Simulation summary

We ran RPBE//rev-vdW-DF2 on the reaction Ru(dmpd)2* → Ru(CH3C(CH)CHC(CH2)CH3)(dmpd)* + H* on Ru(0001) precovered with 5.0 H per nm² (1.59 nm² cell, dmpd: 2,4-dimethylpentadienyl) (remark: the search may have missed a lower arrangement of the layer) and found that its energy of the transition state less that on the clean surface, both relative to the gas is 0.18 eV.